Relaxed structures from a DFT study of a Ga vacancy near the interface of HfO2 on GaN(0001)

They can include metastable forms and reference structures, such as a clean host or a free molecule. Learned potentials proposed many of the starting structures, and made any amorphous part.

A periodic cell (Ga74H4Hf36N75O73, charge +2, net moment 1 μB), relaxed in r2SCAN:
262
Lattice="11.4785 0 0 -0.4415 11.47 0 0.3635 -0.1144 23.3649" pbc="T T T"
N 6.721 0.411 0.085
N 8.939 2.592 0.07
N 5.781 3.36 0.082
N 2.569 3.967 0.095
N 10.97 4.722 0.136
N 4.899 6.37 0.131
N 1.844 7.026 0.135
N 10.253 7.868 0.084
N 0.997 10.253 0.109
N 0.561 1.579 0.171
N 7.003 8.63 0.204
N 4.169 9.339 0.242
N 3.666 0.976 0.349
N 8.012 5.629 0.261
N 9.327 10.92 0.321
Ga 4.368 4.55 0.685
Ga 1.257 5.249 0.748
Ga 0.556 8.431 0.654
Ga 8.82 9.07 0.687
Ga 2.796 10.595 0.727
Ga 8.484 0.839 0.772
Ga 10.725 2.904 0.783
Ga 7.548 3.779 0.764
Ga 9.836 6.107 0.801
Ga 5.854 10.078 0.818
Ga 5.392 1.614 0.858
Ga 2.238 2.199 0.865
Ga 6.639 6.854 0.92
Ga 3.563 7.597 0.864
Ga -0.342 11.381 0.968
N 8.468 0.752 2.75
N 4.439 4.545 2.704
N 1.346 5.286 2.724
N 0.498 8.392 2.688
N 8.876 9.129 2.713
N 2.723 10.672 2.745
N 5.375 1.524 2.802
N 2.26 2.246 2.816
N 10.671 2.989 2.77
N 7.573 3.804 2.751
N 9.773 6.091 2.768
N 6.677 6.845 2.84
N 5.841 9.97 2.792
N 3.58 7.607 2.851
N -0.381 11.407 2.876
Ga 4.918 6.284 3.348
Ga 1.753 7.066 3.284
Ga 10.205 7.883 3.34
Ga 4.069 9.447 3.314
Ga 6.717 0.269 3.414
Ga 3.602 0.983 3.389
Ga 0.497 1.742 3.442
Ga 8.902 2.525 3.392
Ga 5.798 3.316 3.376
Ga 2.686 4.043 3.376
Ga 11.074 4.781 3.382
Ga 8.025 5.57 3.414
Ga 7.135 8.654 3.393
Ga 0.977 10.142 3.377
Ga 9.304 10.902 3.393
N 5.794 3.298 5.346
N 2.696 4.058 5.344
N 1.78 7.075 5.293
N 10.202 7.867 5.349
N 4.043 9.411 5.348
N 6.697 0.222 5.371
N 3.591 0.98 5.357
N 0.49 1.748 5.396
N 8.893 2.512 5.367
N 11.08 4.805 5.351
N 8.003 5.58 5.382
N 4.915 6.325 5.361
N 7.127 8.631 5.373
N 0.952 10.15 5.368
N 9.32 10.905 5.363
Ga 3.559 7.608 5.516
Ga 0.49 8.366 5.846
Ga 8.463 0.726 5.999
Ga 5.366 1.498 5.95
Ga 2.261 2.27 5.974
Ga 10.652 3.035 6.024
Ga 7.567 3.783 5.982
Ga 4.454 4.543 5.971
Ga 1.359 5.305 6.02
Ga 9.778 6.078 5.997
Ga 6.679 6.856 5.991
Ga 8.889 9.138 6.018
Ga 5.815 9.909 5.977
Ga 2.711 10.675 5.964
Ga 11.081 11.429 5.975
N 5.374 1.462 7.901
N 2.263 2.284 7.925
N 7.565 3.771 7.941
N 4.463 4.551 7.926
N 1.346 5.329 7.937
N 0.59 8.174 7.95
N 5.795 9.881 7.944
N 2.703 10.653 7.929
N 11.09 11.41 7.94
N 8.474 0.695 7.958
N 10.657 3.038 7.998
N 9.77 6.082 7.971
N 6.652 6.863 7.968
N 8.901 9.126 7.989
N 1.568 7.529 8.338
Ga 3.599 1.054 8.542
Ga 5.801 3.224 8.547
Ga 6.718 0.23 8.598
Ga 0.513 1.757 8.596
Ga 8.894 2.485 8.587
Ga 2.67 4.105 8.581
Ga 8.023 5.54 8.591
Ga 11.126 4.85 8.666
Ga 10.092 7.809 8.734
Ga 7.122 8.643 8.669
Ga 4.107 9.7 8.742
Ga 0.963 10.294 8.651
Ga 9.345 10.907 8.67
Ga 5.112 6.101 8.751
N 3.62 0.96 10.449
N 6.679 0.173 10.53
N 8.87 2.453 10.542
N 5.776 3.239 10.463
N 2.74 4.012 10.507
N 7.952 5.561 10.524
N 0.902 10.148 10.523
N 0.541 1.727 10.553
N 4.839 6.34 10.597
N 10.15 7.851 10.64
N 7.095 8.661 10.6
N 3.998 9.372 10.58
N 9.355 10.909 10.622
N 11.087 4.82 10.666
Ga 2.342 2.229 11.136
Ga 10.651 2.996 11.084
Ga 7.525 3.748 11.059
Ga 2.664 10.697 11.143
Ga 8.421 0.656 11.205
Ga 5.372 1.467 11.173
Ga 4.478 4.476 11.221
Ga 6.677 6.881 11.193
Ga 0.412 8.42 11.249
Ga 11.545 -0.033 11.309
Ga 1.447 5.218 11.26
Ga 9.688 6.064 11.333
N 1.697 7.065 11.315
Ga 3.495 7.62 11.296
Ga 5.777 9.924 11.335
Ga 8.854 9.146 11.389
O 10.606 2.8 12.93
O 7.527 3.635 12.9
H 8.827 9.223 12.93
O 2.503 10.972 12.898
O 5.35 1.261 12.957
O 2.505 2.274 12.998
O 4.869 4.234 13.003
O 6.43 6.878 12.996
O 0.316 0.103 13.144
O 8.306 0.621 13.108
O 2.168 5.115 13.059
O 9.17 6.203 13.074
O 0.505 8.708 13.107
O 3.482 7.94 13.176
O 5.666 9.934 13.158
Hf 1.584 7.04 13.763
Hf 8.837 2.47 13.935
Hf 0.728 1.951 14.004
Hf 6.571 5.09 14.117
Hf 3.908 0.821 14.184
Hf 5.201 8.029 14.261
Hf 1.227 10.174 14.399
Hf 3.478 4.405 14.484
O 11.458 5.985 14.612
O 4.799 6.056 14.672
Hf 6.905 11.104 14.683
O 8.838 4.154 15.04
Hf 9.467 6.23 15.016
O 6.882 9.029 14.98
O 1.869 0.81 15.182
O 1.531 3.404 15.227
O 3.099 10.474 15.204
O 10.457 1.908 15.389
O 2.437 5.986 15.404
O 7.763 1.718 15.54
O 4.006 2.51 15.482
O 1.469 8.285 15.457
O 5.582 0.41 15.552
O 7.458 6.372 15.597
O 6 4.108 15.771
O 11.321 10.185 15.835
O 8.578 10.757 15.892
O 9.72 7.959 16.23
O 4.33 8.412 16.153
Hf 0.725 4.979 16.277
Hf 10.728 0.216 16.694
Hf 6.006 2.238 16.712
Hf 7.869 8.857 16.676
O 10.007 5.27 16.801
Hf 9.362 3.176 16.911
Hf 4.219 10.425 16.87
Hf 2.531 2.236 17.049
Hf 2.98 7.174 16.992
O 6.276 10.203 17.122
Hf 0.021 8.614 17.182
O 2.489 4.383 17.296
O 4.666 5.903 17.319
Hf 6.687 5.501 17.419
O 0.726 6.603 17.503
O 0.848 1.247 17.567
O 7.53 3.481 17.58
O 11.411 3.682 17.634
O 3.552 0.53 17.732
O 6.905 7.538 17.929
O 2.066 8.933 17.865
O 9.805 1.485 18.048
O 4.434 2.84 18.121
O 10.657 10.237 18.209
O 6.126 0.929 18.354
O 8.233 9.59 18.674
Hf 3.838 4.754 18.78
Hf 10.438 5.635 18.821
O 8.455 5.827 18.763
O 4.459 9.859 18.858
O 3.06 6.742 19.081
O 10.456 7.672 19.115
Hf 11.522 2.304 19.19
O 5.879 4.87 19.246
Hf 6.416 10.586 19.158
O 2.117 2.825 19.314
Hf 4.345 1.135 19.63
O 10.052 3.752 19.62
Hf 7.959 7.594 19.712
Hf 2.876 8.962 19.711
Hf 9.668 10.508 19.958
O 11.43 0.596 20.31
O 8.381 0.197 20.43
O 6.478 8.941 20.441
O 2.383 10.755 20.362
O 5.553 2.515 20.699
O 5.737 0.065 20.752
O 1.304 5.181 20.758
O 1.369 7.955 20.849
O 3.884 4.73 20.941
O 10.034 5.931 21.049
O 9.059 8.768 21.008
Hf 6.154 4.416 21.14
O 4.018 7.955 21.129
O 6.906 6.471 21.173
O 2.949 1.525 21.313
O 11.664 2.885 21.285
O 7.933 3.442 21.268
Hf 10.857 7.846 21.27
O 11.179 9.89 21.252
Hf 2.133 3.383 21.389
Hf 2.635 6.467 21.384
Hf 7.107 1.353 21.496
Hf 1.449 -0.025 21.6
Hf 9.978 3.962 21.643
Hf 5.804 8.028 22.025
H 8.268 5.75 22.633
H 3.99 0.977 22.695
H 9.8 10.813 22.675

A periodic cell (Ga74H4Hf36N75O73, charge +1), relaxed in r2SCAN:
262
Lattice="11.4785 0 0 -0.4415 11.47 0 0.3635 -0.1144 23.3649" pbc="T T T"
N 6.711 0.41 0.091
N 8.937 2.596 0.086
N 5.776 3.361 0.091
N 2.561 3.973 0.114
N 4.89 6.371 0.12
N 1.831 7.027 0.134
N 10.242 7.87 0.093
N 0.99 10.254 0.115
N 0.555 1.587 0.187
N 10.969 4.729 0.162
N 6.991 8.63 0.212
N 4.157 9.339 0.222
N 8.005 5.633 0.279
N 9.318 10.922 0.329
N 3.657 0.97 0.364
Ga 4.367 4.557 0.701
Ga 0.546 8.432 0.674
Ga 8.808 9.072 0.706
Ga 8.473 0.841 0.784
Ga 10.721 2.911 0.804
Ga 7.542 3.782 0.778
Ga 1.256 5.263 0.779
Ga 9.83 6.113 0.825
Ga 5.83 10.071 0.838
Ga 2.79 10.586 0.756
Ga 5.384 1.613 0.869
Ga 2.235 2.198 0.879
Ga 6.622 6.855 0.937
Ga 3.552 7.599 0.871
Ga -0.349 11.382 0.977
N 4.441 4.556 2.715
N 0.489 8.398 2.692
N 8.865 9.131 2.724
N 8.452 0.758 2.759
N 5.366 1.524 2.81
N 2.258 2.246 2.829
N 10.668 3.005 2.794
N 7.57 3.81 2.762
N 1.352 5.316 2.768
N 9.77 6.101 2.796
N 3.562 7.605 2.822
N 5.807 9.962 2.807
N 2.716 10.654 2.768
N 6.656 6.845 2.851
N -0.393 11.413 2.882
Ga 6.698 0.258 3.429
Ga 3.596 0.966 3.402
Ga 8.896 2.529 3.408
Ga 5.794 3.317 3.384
Ga 2.694 4.045 3.372
Ga 11.077 4.798 3.4
Ga 8.012 5.581 3.428
Ga 4.881 6.312 3.398
Ga 1.763 7.118 3.353
Ga 10.21 7.901 3.374
Ga 7.115 8.656 3.404
Ga 4.041 9.403 3.393
Ga 0.959 10.137 3.408
Ga 9.291 10.908 3.402
Ga 0.491 1.744 3.451
N 5.806 3.282 5.35
N 6.679 0.208 5.381
N 3.582 0.965 5.368
N 0.484 1.765 5.4
N 8.903 2.523 5.384
N 2.709 4.053 5.354
N 11.111 4.832 5.405
N 8.009 5.588 5.394
N 4.894 6.322 5.366
N 1.743 7.154 5.356
N 10.19 7.898 5.365
N 7.1 8.633 5.371
N 4.007 9.357 5.389
N 0.917 10.167 5.374
N 9.298 10.923 5.362
Ga 1.414 5.355 5.909
Ga 3.533 7.561 5.893
Ga 11.498 -0.023 5.99
Ga 8.439 0.732 6.012
Ga 5.356 1.485 5.967
Ga 2.26 2.255 5.969
Ga 10.662 3.051 6.04
Ga 7.572 3.792 5.993
Ga 4.484 4.536 5.976
Ga 9.778 6.115 6.008
Ga 6.66 6.857 5.998
Ga 8.851 9.157 6.018
Ga 5.771 9.89 6.009
Ga 2.685 10.649 5.991
Ga 0.431 8.432 6.074
N 11.488 -0.009 7.942
N 5.346 1.444 7.909
N 2.262 2.275 7.922
N 7.591 3.794 7.947
N 4.519 4.507 7.926
N 2.619 10.589 7.942
N 8.424 0.725 7.966
N 10.718 3.121 8.016
N 1.618 5.637 7.988
N 9.812 6.155 7.977
N 6.619 6.853 7.969
N 3.254 7.327 7.965
N 8.829 9.165 7.975
N 5.688 9.829 7.964
N 2.073 6.843 8.423
Ga 3.577 0.939 8.537
Ga 0.808 10.07 8.528
Ga 6.645 0.164 8.592
Ga 0.516 1.745 8.607
Ga 8.907 2.51 8.583
Ga 5.832 3.204 8.55
Ga 2.821 3.98 8.596
Ga 8.007 5.593 8.586
Ga 10.203 7.958 8.631
Ga 3.913 9.334 8.644
Ga 9.307 10.936 8.646
Ga 11.127 4.937 8.7
Ga 4.926 6.224 8.658
Ga 7.073 8.639 8.653
N 3.615 0.947 10.447
N 6.668 0.156 10.526
N 8.882 2.458 10.537
N 5.79 3.22 10.466
N 2.747 4.001 10.5
N 7.963 5.567 10.518
N 0.881 10.128 10.469
N 0.544 1.73 10.56
N 4.831 6.325 10.585
N 10.164 7.874 10.575
N 7.08 8.649 10.588
N 3.968 9.333 10.566
N 9.342 10.916 10.6
N 11.108 4.835 10.66
Ga 7.536 3.756 11.043
Ga 2.348 2.204 11.136
Ga 10.659 2.999 11.076
Ga 2.647 10.662 11.085
Ga 8.409 0.65 11.176
Ga 5.368 1.447 11.165
Ga 4.511 4.486 11.198
Ga 6.65 6.867 11.161
Ga 0.415 8.418 11.226
Ga 11.546 -0.055 11.268
Ga 1.462 5.207 11.279
Ga 9.69 6.109 11.292
Ga 3.503 7.607 11.318
Ga 8.844 9.145 11.341
Ga 5.73 9.9 11.29
N 1.695 7.052 11.359
O 10.611 2.82 12.925
O 7.528 3.642 12.889
H 8.84 9.213 12.887
O 2.492 10.959 12.864
O 5.362 1.241 12.958
O 2.511 2.268 12.999
O 4.854 4.215 12.995
O 6.43 6.857 12.984
O 0.312 0.1 13.117
O 8.308 0.621 13.086
O 2.149 5.086 13.067
O 9.222 6.236 13.05
O 0.497 8.697 13.099
O 5.667 9.912 13.135
O 3.471 7.928 13.208
Hf 1.575 7.032 13.758
Hf 8.835 2.468 13.912
Hf 0.723 1.938 13.988
Hf 6.547 5.075 14.107
Hf 3.9 0.798 14.159
Hf 5.209 8.014 14.248
Hf 1.218 10.168 14.372
Hf 3.468 4.385 14.477
O 11.454 5.972 14.622
Hf 6.888 11.098 14.634
O 4.786 6.04 14.665
O 8.849 4.148 15.024
Hf 9.46 6.227 14.995
O 6.874 9.031 14.98
O 1.859 0.798 15.17
O 1.523 3.386 15.233
O 3.089 10.462 15.191
O 10.45 1.897 15.374
O 2.43 5.97 15.404
O 5.579 0.385 15.545
O 7.746 1.719 15.51
O 4.003 2.486 15.474
O 1.453 8.278 15.456
O 7.447 6.349 15.58
O 5.987 4.093 15.769
O 11.311 10.182 15.817
O 8.559 10.766 15.883
O 4.327 8.399 16.147
O 9.709 7.957 16.218
Hf 0.717 4.971 16.278
Hf 10.72 0.212 16.684
Hf 6.002 2.221 16.697
Hf 7.865 8.875 16.674
O 9.989 5.27 16.8
Hf 9.359 3.172 16.892
Hf 4.207 10.408 16.863
Hf 2.528 2.225 17.037
Hf 2.975 7.164 16.984
O 6.258 10.181 17.142
Hf 0.015 8.608 17.161
O 2.48 4.367 17.299
O 4.662 5.891 17.317
Hf 6.683 5.49 17.413
O 0.714 6.597 17.502
O 0.841 1.247 17.561
O 7.528 3.471 17.566
O 11.39 3.68 17.637
O 3.547 0.52 17.727
O 6.918 7.527 17.915
O 2.063 8.926 17.856
O 9.8 1.483 18.038
O 4.426 2.831 18.117
O 10.649 10.228 18.198
O 6.124 0.927 18.353
O 8.225 9.593 18.677
Hf 3.83 4.746 18.783
Hf 10.419 5.625 18.82
O 8.439 5.806 18.777
O 4.442 9.86 18.862
O 3.05 6.731 19.07
O 10.429 7.659 19.119
Hf 11.518 2.3 19.192
O 5.872 4.861 19.245
Hf 6.403 10.578 19.165
O 2.108 2.819 19.324
Hf 4.343 1.135 19.623
O 10.054 3.746 19.637
Hf 7.954 7.588 19.71
Hf 2.864 8.946 19.707
Hf 9.664 10.501 19.956
O 11.425 0.59 20.308
O 8.376 0.192 20.437
O 6.468 8.928 20.438
O 2.366 10.737 20.365
O 5.55 2.513 20.701
O 5.729 0.064 20.754
O 1.304 5.167 20.775
O 1.358 7.938 20.845
O 3.88 4.723 20.945
O 9.051 8.765 21.01
Hf 6.149 4.418 21.145
O 10.03 5.924 21.062
O 4.012 7.939 21.119
O 6.904 6.466 21.173
O 2.945 1.513 21.317
O 11.659 2.875 21.298
O 7.928 3.438 21.278
Hf 10.845 7.839 21.281
O 11.173 9.883 21.252
Hf 2.127 3.373 21.405
Hf 2.628 6.46 21.401
Hf 7.099 1.348 21.503
Hf 1.446 -0.037 21.606
Hf 9.976 3.957 21.657
Hf 5.794 8.025 22.035
H 3.981 0.96 22.71
H 8.268 5.756 22.651
H 9.784 10.814 22.682

A periodic cell (Ga74H4Hf36N75O73, net moment 1 μB), relaxed in r2SCAN:
262
Lattice="11.4785 0 0 -0.4415 11.47 0 0.3635 -0.1144 23.3649" pbc="T T T"
N 6.709 0.412 0.09
N 8.935 2.598 0.084
N 5.773 3.364 0.088
N 2.558 3.976 0.11
N 4.887 6.373 0.114
N 1.827 7.029 0.131
N 10.239 7.872 0.093
N 0.987 10.255 0.113
N 0.555 1.588 0.185
N 10.966 4.73 0.157
N 6.988 8.631 0.21
N 4.154 9.341 0.216
N 8.002 5.635 0.278
N 9.315 10.923 0.33
N 3.655 0.973 0.363
Ga 4.364 4.559 0.709
Ga 0.543 8.432 0.683
Ga 8.805 9.073 0.713
Ga 8.47 0.843 0.787
Ga 10.719 2.913 0.808
Ga 7.538 3.784 0.781
Ga 1.253 5.265 0.787
Ga 9.826 6.113 0.829
Ga 5.826 10.072 0.841
Ga 2.787 10.588 0.761
Ga 5.381 1.616 0.872
Ga 2.233 2.202 0.884
Ga 6.618 6.855 0.941
Ga 3.548 7.601 0.876
Ga -0.35 11.385 0.979
N 4.435 4.561 2.716
N 0.487 8.399 2.692
N 8.861 9.132 2.725
N 8.449 0.76 2.758
N 5.362 1.528 2.81
N 2.256 2.251 2.829
N 10.665 3.006 2.791
N 7.566 3.812 2.762
N 1.348 5.321 2.765
N 9.766 6.104 2.794
N 3.556 7.607 2.818
N 5.803 9.964 2.804
N 2.712 10.657 2.765
N 6.649 6.847 2.851
N -0.395 11.416 2.881
Ga 6.694 0.259 3.432
Ga 3.591 0.969 3.408
Ga 8.893 2.532 3.412
Ga 5.787 3.322 3.392
Ga 2.687 4.053 3.39
Ga 11.077 4.802 3.41
Ga 8.008 5.584 3.433
Ga 4.872 6.319 3.416
Ga 1.76 7.12 3.38
Ga 10.209 7.902 3.381
Ga 7.11 8.657 3.409
Ga 4.035 9.403 3.403
Ga 0.956 10.137 3.415
Ga 9.289 10.91 3.406
Ga 0.49 1.748 3.457
N 6.677 0.21 5.381
N 3.578 0.968 5.369
N 0.483 1.767 5.401
N 8.899 2.524 5.383
N 5.8 3.286 5.352
N 2.7 4.062 5.359
N 11.103 4.831 5.394
N 8.004 5.59 5.394
N 4.885 6.329 5.37
N 1.738 7.158 5.362
N 10.188 7.9 5.365
N 7.096 8.633 5.371
N 4.005 9.364 5.38
N 0.914 10.168 5.375
N 9.296 10.925 5.362
Ga 11.5 -0.021 5.994
Ga 8.437 0.734 6.014
Ga 5.352 1.488 5.973
Ga 2.261 2.264 5.981
Ga 10.661 3.055 6.04
Ga 7.568 3.795 5.999
Ga 4.475 4.543 5.994
Ga 1.4 5.366 5.968
Ga 9.777 6.114 6.01
Ga 6.651 6.856 6.009
Ga 3.521 7.574 5.954
Ga 8.848 9.156 6.019
Ga 5.764 9.89 6.011
Ga 2.684 10.649 5.997
Ga 0.431 8.43 6.093
N 11.489 -0.007 7.944
N 5.348 1.44 7.912
N 2.27 2.271 7.931
N 7.594 3.792 7.95
N 4.524 4.5 7.936
N 2.619 10.58 7.946
N 8.424 0.725 7.967
N 10.72 3.118 8.014
N 1.61 5.544 7.972
N 9.822 6.154 7.976
N 6.626 6.845 7.974
N 3.346 7.344 7.951
N 8.827 9.165 7.974
N 5.688 9.825 7.964
N 2.05 6.874 8.421
Ga 3.575 0.935 8.536
Ga 5.823 3.211 8.548
Ga 0.802 10.052 8.518
Ga 6.642 0.157 8.587
Ga 0.524 1.745 8.602
Ga 8.913 2.512 8.578
Ga 2.787 4.024 8.586
Ga 8.013 5.597 8.582
Ga 4.885 6.254 8.644
Ga 10.226 7.967 8.612
Ga 7.073 8.631 8.645
Ga 3.905 9.287 8.623
Ga 9.308 10.934 8.639
Ga 11.173 4.945 8.672
N 6.673 0.149 10.525
N 3.622 0.94 10.451
N 8.89 2.456 10.538
N 5.798 3.211 10.47
N 2.757 3.997 10.51
N 7.97 5.564 10.518
N 0.884 10.123 10.467
N 0.551 1.728 10.561
N 11.118 4.835 10.648
N 4.833 6.316 10.597
N 10.171 7.874 10.566
N 7.082 8.642 10.586
N 3.968 9.322 10.56
N 9.347 10.913 10.596
Ga 7.542 3.754 11.034
Ga 2.358 2.207 11.128
Ga 10.668 3.005 11.064
Ga 2.653 10.653 11.075
Ga 8.414 0.647 11.164
Ga 5.375 1.44 11.163
Ga 4.518 4.48 11.19
Ga 6.647 6.859 11.153
Ga 0.418 8.416 11.225
Ga 1.47 5.207 11.266
Ga 9.701 6.107 11.275
Ga 3.503 7.596 11.312
Ga 8.848 9.138 11.329
Ga 5.729 9.89 11.276
Ga 11.111 11.413 11.258
N 1.692 7.049 11.402
O 10.617 2.823 12.92
O 7.533 3.645 12.887
H 8.841 9.211 12.877
O 2.497 10.953 12.862
O 5.375 1.228 12.962
O 2.522 2.261 13.003
O 4.858 4.205 12.998
O 9.243 6.239 13.043
O 6.442 6.856 12.988
O 0.316 0.1 13.115
O 8.316 0.62 13.079
O 2.144 5.077 13.073
O 0.493 8.699 13.105
O 5.676 9.907 13.129
O 3.474 7.931 13.214
Hf 1.578 7.031 13.75
Hf 8.84 2.469 13.899
Hf 0.729 1.937 13.976
Hf 6.539 5.071 14.1
Hf 3.901 0.795 14.151
Hf 5.214 8.011 14.239
Hf 1.219 10.168 14.366
Hf 3.462 4.38 14.467
O 11.457 5.974 14.63
Hf 6.886 11.1 14.615
O 4.783 6.037 14.661
O 8.864 4.144 15.019
Hf 9.46 6.225 14.985
O 6.872 9.035 14.984
O 1.856 0.797 15.17
O 1.522 3.382 15.238
O 3.089 10.465 15.194
O 10.452 1.893 15.37
O 2.431 5.967 15.407
O 5.584 0.38 15.545
O 7.743 1.723 15.497
O 4.006 2.482 15.475
O 1.455 8.278 15.46
O 7.448 6.34 15.576
O 5.991 4.093 15.772
O 11.308 10.18 15.812
O 8.555 10.772 15.881
O 4.33 8.401 16.146
O 9.707 7.958 16.215
Hf 0.718 4.972 16.278
Hf 10.724 0.214 16.677
Hf 6.005 2.22 16.69
Hf 7.868 8.885 16.674
O 9.984 5.271 16.802
Hf 9.364 3.173 16.883
Hf 4.209 10.409 16.863
Hf 2.528 2.225 17.033
Hf 2.977 7.169 16.976
Hf 0.014 8.607 17.152
O 6.256 10.176 17.154
O 2.478 4.365 17.304
O 4.666 5.893 17.315
Hf 6.687 5.488 17.41
O 0.708 6.596 17.506
O 0.842 1.246 17.561
O 7.535 3.468 17.564
O 11.388 3.678 17.634
O 3.547 0.521 17.728
O 6.926 7.527 17.911
O 2.06 8.927 17.856
O 9.801 1.482 18.035
O 4.427 2.833 18.117
O 10.648 10.227 18.194
O 6.124 0.928 18.352
O 8.224 9.597 18.68
Hf 3.832 4.752 18.781
Hf 10.416 5.625 18.82
O 8.436 5.803 18.782
O 4.438 9.861 18.866
O 3.051 6.733 19.062
O 10.415 7.658 19.12
Hf 11.519 2.301 19.192
O 5.874 4.862 19.245
Hf 6.4 10.579 19.171
O 2.107 2.813 19.324
Hf 4.344 1.143 19.62
O 10.058 3.747 19.641
Hf 7.955 7.589 19.709
Hf 2.861 8.942 19.706
Hf 9.664 10.503 19.954
O 11.424 0.591 20.307
O 8.376 0.195 20.441
O 6.464 8.926 20.438
O 2.361 10.73 20.37
O 5.55 2.517 20.7
O 5.727 0.069 20.754
O 1.309 5.164 20.77
O 1.353 7.932 20.842
O 3.881 4.725 20.943
O 9.048 8.768 21.011
Hf 6.147 4.423 21.148
O 10.031 5.925 21.065
O 4.01 7.934 21.116
O 6.905 6.467 21.172
O 11.172 9.884 21.25
O 2.946 1.512 21.314
O 11.66 2.876 21.298
O 7.927 3.442 21.277
Hf 10.841 7.841 21.286
Hf 2.127 3.372 21.408
Hf 2.625 6.459 21.409
Hf 7.099 1.354 21.507
Hf 1.446 -0.037 21.61
Hf 9.978 3.958 21.663
Hf 5.79 8.025 22.04
H 3.979 0.962 22.709
H 8.264 5.757 22.65
H 9.78 10.813 22.682
